First-principles data

Kr [P6₃/mmc], under an applied pressure of 8 GPa
functional: rVV10
enthalpy difference with respect to fcc: -0.17 meV atom⁻¹